Simulation summary

crystal  symmetry  functional  effective mass of electrons at an angle of 32° to the crystallographic a axis [m₀]  effective electron mass in the b direction [m₀]  electron effective mass at 21° from [101] [m₀]
monoclinic C12H24S4  P2_1  r2SCAN+rVV10  6.3  8.9  10